Computed values

| Formula | Case | Theory | Remark | Adsorption energy of the intact molecule, negative when bound [eV] |
|---|---|---|---|---|
| non-crystalline HfO2 with 6.7 surface OH groups per square nanometer | tetrakis(dimethylamido)hafnium adsorbed on a full inhibitor layer of pinacolborane (bound by HBpin + H* → BC6H12O2* + H2; 3.3 per nm²), 1.19 nm² cell | optB88-vdW//r²SCAN+rVV10 | not checked against measurements; one patch of a glass that a learned potential made | -0.94 |